Computed values

a-InGaZnO<sub>4</sub> (cooling rate 270 K/ps), O atom (bonded to 1 In, 1 Ga and 2 Zn; 2.74 Å from the defect) at an O vacancy (charge 0; the missing O was bonded to 1 Ga and 2 Zn; nearest metals Ga at 1.5 Å, Zn at 1.7 Å, Zn at 1.9 Å, Ga at 2.7 Å and Ga at 2.7 Å); r2SCAN (remark: such values missed their lab check; a learned potential made the glass; includes a lasting rearrangement of the glass); quadrupole coupling C_Q of ¹⁷O: 3.06 MHz; field-gradient asymmetry η: 0.87
amorphous In-Ga-O with In:Ga = 3:1, O atom (bonded to 2 In and 1 Ga at 1.84 to 2.18 Å), non-defective cell, melt-quench realization 3; r2SCAN (remark: such values missed their lab check; a learned potential made the glass); quadrupole coupling C_Q of ¹⁷O: 4.59 MHz; field-gradient asymmetry η: 0.11
amorphous In-Ga-O with In:Ga = 2:1, O atom (neighbours Ga at 1.88 Å (which has 5 O), Ga at 2.04 Å (5 O), In at 2.15 Å (6 O); 2.49 Å from the defect) at an O vacancy (charge 0; the missing O was bonded to 1 In and 2 Ga; nearest metals Ga at 2.0 Å, In at 2.1 Å, Ga at 2.3 Å, In at 2.4 Å and In at 3.2 Å); LAK on r2SCAN geometries (remark: such values missed their lab check; a learned potential made the glass); quadrupole coupling C_Q of ¹⁷O: 2.22 MHz; field-gradient asymmetry η: 0.17
amorphous In-Ga-Zn oxide (In:Ga:Zn = 1:2:1), O atom (bonded to 1 In and 2 Ga; 3.99 Å from the defect) at interstitial H (charge -1; as a hydroxyl; nearest metals Ga at 2.3 Å, In at 2.5 Å, Ga at 2.6 Å, In at 2.8 Å and Ga at 2.9 Å); HSE06 on r2SCAN geometries (remark: such values missed their lab check; a learned potential made the glass; it may ionize in a larger cell; metals trap two of the electrons, and in HSE06 such forms are almost never as stable as charge +1; includes a lasting rearrangement of the glass); quadrupole coupling C_Q of ¹⁷O: 4.36 MHz
amorphous In-Ga-O with In:Ga = 1:5, O atom (bonded to 1 In and 2 Ga; 2.69 Å from the defect) at interstitial H (charge +1; as a hydroxyl; nearest metals Ga at 2.4 Å, Ga at 2.5 Å, In at 2.5 Å, Ga at 2.8 Å and Ga at 2.9 Å); r2SCAN (remark: such values missed their lab check; a learned potential made the glass); quadrupole coupling C_Q of ¹⁷O: 4.84 MHz; field-gradient asymmetry η: 0.20
amorphous In-Zn-O with In:Zn = 1:3, O atom (bonded to 4 Zn at 1.91 to 2.05 Å), non-defective cell, melt-quench realization 4; r2SCAN with semicore states (remark: such values missed their lab check; a learned potential made the glass; the sign means little, as η is near 1); quadrupole coupling C_Q of ¹⁷O: 2.69 MHz
amorphous mixed oxide of indium, gallium and zinc in the atomic proportions 3:1:2, O atom (bonded to 4 In; 3.99 Å from the defect) at an O vacancy (charge 0; the missing O was bonded to 2 In and 1 Ga; nearest metals In at 1.5 Å, In at 1.6 Å, Ga at 2.9 Å, Ga at 3.1 Å and In at 3.4 Å); r2SCAN (remark: such values missed their lab check; a learned potential made the glass; it may ionize in a larger cell; includes a lasting rearrangement of the glass; the sign means little, as η is near 1); quadrupole coupling C_Q of ¹⁷O: -1.70 MHz; field-gradient asymmetry η: 0.97
amorphous mixed oxide of indium, gallium and zinc in the atomic proportions 1:1:2, O atom (bonded to 1 In and 2 Ga; 3.59 Å from the defect) at interstitial H (charge -1; as H on metal; nearest metals Zn at 1.7 Å, Ga at 1.7 Å, Zn at 2.9 Å, Zn at 3.0 Å and In at 3.3 Å); LAK on r2SCAN geometries (remark: such values missed their lab check; a learned potential made the glass; usually not the lowest form at this charge; includes a lasting rearrangement of the glass; the sign means little, as η is near 1); quadrupole coupling C_Q of ¹⁷O: 3.68 MHz
amorphous In<sub>2</sub>O<sub>3</sub>, O atom (bonded to 3 In; to 4 In without the defect; 3.86 Å from the defect) at interstitial H (charge -1; as a hydroxyl; nearest metals In at 2.6 Å, In at 2.7 Å, In at 2.8 Å, In at 2.8 Å and In at 3.1 Å); HSE06 on r2SCAN geometries (remark: such values missed their lab check; a learned potential made the glass; it may ionize in a larger cell; metals trap two of the electrons, and in HSE06 such forms are almost never as stable as charge +1; includes a lasting rearrangement of the glass); quadrupole coupling C_Q of ¹⁷O: 5.26 MHz
amorphous mixed oxide of indium, gallium and zinc in the atomic proportions 2:1:1, O atom (bonded to 1 In, 1 Ga and 1 Zn at 1.85 to 2.03 Å), non-defective cell, melt-quench realization 1; LAK on r2SCAN geometries (remark: such values missed their lab check; a learned potential made the glass); quadrupole coupling C_Q of ¹⁷O: 5.01 MHz
amorphous mixed oxide of indium, gallium and zinc in the atomic proportions 1:3:6, O atom (bonded to 1 Ga and 3 Zn at 1.87 to 2.03 Å), non-defective cell, melt-quench realization 2; HSE06 on r2SCAN geometries (remark: such values missed their lab check; a learned potential made the glass; the sign means little, as η is near 1); quadrupole coupling C_Q of ¹⁷O: -1.49 MHz
amorphous mixed oxide of indium, gallium and zinc in the atomic proportions 1:3:2, O atom (bonded to 1 In, 1 Ga and 2 Zn at 1.79 to 2.41 Å), non-defective cell, melt-quench realization 5; HSE06 on r2SCAN geometries (remark: such values missed their lab check; a learned potential made the glass); quadrupole coupling C_Q of ¹⁷O: -3.52 MHz